r2SCAN+D3(BJ) predicts that Al3BP3N in Pmm2 has a theoretical minimum vertical band gap of 0.716 eV.

HSE06 predicts that InGa5N6 in P3m1 has a theoretical minimum vertical band gap of 2.037 eV.

LDA (VWN) predicts that ZrSn2S2Se4 in No. 12 (remark: doubtful: the gap is so narrow that the bands may be crossed or inverted) has a theoretical minimum vertical band gap of 0.439 eV.

MS-B86bl predicts that t-ZrO2 has a theoretical minimum vertical band gap of 4.490 eV. As measured, ZrO2 (tetragonal, P42/nmc) has a smallest direct gap of 5.87 eV (film, nanostructure, 5 nm layers in Al2O3 nanolaminate, Al2O3 absorption subtracted, optical transmission and reflection).